Simulation summary

[DFT-r2SCAN] Zr3Rh4In in Pmma: Zr 4d orbital occupancy per atom = 2.8, occupied Zr 4d band centre relative to EF = -3.15 eV, Rh 4d orbital occupancy per atom = 8.3, occupied Rh 4d band centre relative to EF = -3.08 eV, In 5s orbital occupancy per atom = 1.1, occupied In 5s band centre relative to EF = -6.83 eV